Task: estimate the LAK + Landauer transport result for the contact between (111)-oriented fcc Cu and (110)-oriented CsCl-type NiAl (bottom-up sequence, lattice matching 20:9 (surface cells), largest strain 2%, in-plane rotation of close-packed rows 14° per successive crystal) (remark: the same calculation in r2SCAN missed its lab check on sharp joins of pure metals; an idealized interface).
Answer: specific resistance 0.374 fΩ m², mean electron reflection probability (incident from the lower Cu) 31.9 %, mean electron reflection probability (incident from the upper NiAl) 24.8 % and Landauer conductance per area 0.7601 ×10¹⁵ S/m²

Q: What does PBEsol give for ZrO2 with the monoclinic P21/c structure, In acceptors on 12.5% of the cation sublattice, O-site vacancies (3.12%) providing charge compensation (fully relaxed Zr28In4O62 supercell, one special quasi-random structure)?
A: The mean static permittivity (at fixed strain) is 19.6, the lowest principal static permittivity (at fixed strain) is 17.0, the middle principal static permittivity (at fixed strain) is 20.0 and the highest principal static permittivity (at fixed strain) is 21.9.

Q: What does r2SCAN on r2SCAN+rVV10 geometries give for a Mo atom (in F5Mo; bonded to 5 F, and to O of the surface) of reacted MoF6 (split into F5MoO (with O from the slab, on Ti) and F (on Ti)) on hydroxylated anatase TiO2(001), with 4.7 terminal OH per nm² (coverage 0.78 per nm²) (remark: the real surface's full reconstruction is left out; other products may be lower)?
A: The Bader charge of Mo (ground state) is 3.02 e.

Task: estimate the rev-vdW-DF2 result for cyclo[CH(SiCl)CHCHCHCH] adsorbed on Si/Ti-terminated C54-TiSi2(131) (axes a < b < c) (remark: some starts fell apart, so it may be short-lived).
Answer: Si-C bond length within the adsorbate 1.93 Å and longest C-C bond length within the adsorbate 1.57 Å

Task: estimate the r2SCAN result for Ti at the Mo(110)/TiN(111) coincidence interface with N-terminated TiN (area per solute 0.98 nm², supercell with 14:13 surface cells, rotation angle 0.8°, in-plane strains in TiN of 0.2% and -2.7%) (remark: not checked against measurements; an idealized interface, with no sites tried inside the TiN).
Answer: segregation energy from a substitutional site in bulk Mo (negative if bound) (most stable site) -1.33 eV

Task: estimate the detailed balance with unit sticking on r2SCAN+rVV10//rev-vdW-DF2 result for HN(CH3)2* on Al/Sc-terminated Al3Sc(111) (remark: the same calculation in rev-vdW-DF2 missed its lab check on binding energies).
Answer: log10 of the desorption rate constant in s⁻¹ (200 °C) 4.5, log10 of the desorption rate constant in s⁻¹ (300 °C) 6.6 and log10 of the desorption rate constant in s⁻¹ (400 °C) 8.0

Task: estimate the RPBE-D3//r2SCAN+rVV10 result for adsorbed CO on Si(110):H with every surface Si site bearing one H (associative (non-dissociative) adsorption at 0.80 nm⁻²) (remark: not checked against measurements).
Answer: adsorption energy (negative if bound) -0.10 eV

Q: What does DD-PBE0 on r2SCAN geometries give for interstitial Cu in amorphous SiO2 (total cell charge 0, mean over cells of the lowest-energy site) (remark: not checked against measurements; a learned potential made the glass; this method may prefer other sites)?
A: The solution energy (against a free Cu atom) is 0.37 eV.

Q: What does r2SCAN-D4//PBE0-D3(BJ) give for the gas-phase reaction Ti(NMe2)4(AsH3) → Ti(NMe2)4 + AsH3 (remark: not checked against measurements; a ligand is only loosely held)?
A: The bond dissociation enthalpy at 298 K is 9.4 kJ/mol.

Task: estimate the DD-RSH-CAM result for F on O's site in cubic Y2O3 in Ia-3 (remark: a lower state may be missing; the carriers may be the host's own; a charge may not be stable; a further charge may be stable; this method missed its lab check).
Answer: lowest stable charge -1 e

Task: estimate the HSE06+rVV10 on r2SCAN+rVV10 geometries result for one Li atom on free-standing monolayer 1H-MoSe2 with two Se vacancies, one in each face and as close as they can be (remark: the same calculation in r2SCAN+rVV10 missed its lab check).
Answer: binding energy (at its deepest site, against the free atom, positive if bound) 2.60 eV, energy relative to the free atom (at the transition state for passing through) 0.89 eV, energy relative to an adatom on the pristine sheet (at its deepest site) -0.97 eV and energy relative to an adatom on the pristine sheet (at the transition state for passing through) 2.52 eV

Task: estimate the HSE06 on r2SCAN geometries result for a Ga atom (bonded to 4 O; 3.58 Å from the defect) at interstitial H (charge +1; as a hydroxyl; nearest metals In at 2.5 Å, In at 2.6 Å, In at 2.7 Å, Zn at 2.9 Å and Ga at 3.2 Å) in reduced-density amorphous InGaZnO4 (ρ = 4.75 g cm⁻³) (remark: such values missed their lab check; a learned potential made the glass).
Answer: quadrupole coupling C_Q of ⁷¹Ga -9.5 MHz